Calculated properties

* Li3BaCd2P3 in R3m: the Wannier-Mott model (on r2SCAN's masses and permittivity) Wannier-Mott exciton binding energy 0.015 eV, Wannier-Mott exciton radius 53.1 angstrom
* SrCd2Br3Cl3 in P31m: the Wannier-Mott model (on r2SCAN's masses and permittivity) Wannier-Mott exciton binding energy 0.373 eV, Wannier-Mott exciton radius 5.9 angstrom
* CsPb2F5 in I4/mmm: the Wannier-Mott model (on r2SCAN's masses and permittivity) Wannier-Mott exciton binding energy 0.401 eV, Wannier-Mott exciton radius 5.6 angstrom
* AlN in Fm-3m: the Wannier-Mott model (on r2SCAN's masses and permittivity) Wannier-Mott exciton binding energy 0.131 eV, Wannier-Mott exciton radius 11.6 angstrom